Simulation summary

When a Cl atom (bonded to W) of intact adsorbed WCl5 on uncovered (0001) face of ruthenium (0.99 nm⁻² coverage) is calculated with r2SCAN on r2SCAN+rVV10 geometries (remark: at best metastable, as a reacted form is lower; a charge-transfer final state, so the main line may lie higher), the QTAIM charge of Cl in the presence of the core hole, including the hole's charge is 0.02 e and the adsorbate's uptake of Bader electrons in response to core ionisation (overstates the charge transfer) is 0.89.
When one impact of a neutral 14 eV Ar atom on graphite(0001) (incident at 60° from the normal, on a line that passes 1.42 Å from C at the top and 1.17 Å from C at the top, slab at 0 K) is calculated with r2SCAN molecular dynamics (remark: one trajectory, not a mean), the residual kinetic energy of the retained atoms when the run ends at 197 fs is 2.36 eV, the ΔE_pot at end of run (197 fs) is 1.31 eV and the total energy absorbed by the damping that represents the bulk at the final time of 197 fs is 0.87 eV.
When SiMe3(NMe2) adsorbed on Si0.5Ge0.5(100)-(2×1), with one H on each dimer atom (coverage 0.82 per nm², intact) is calculated with r2SCAN+rVV10 (remark: one random arrangement of the alloy), the min. nonbonded d(N···H), N in adsorbate, H in surface is 2.23 Å.
We ran PBE0-D3(BJ)//ωB97X-D3(BJ) on the electron-induced cleavage of a free InCl2(OH2) molecule into neutral InCl2, the H2O⁺ fragment ion and 2 outgoing electrons (remark: not checked against measurements) and found that its reaction threshold energy from thermochemistry at 0 K is 12.99 eV.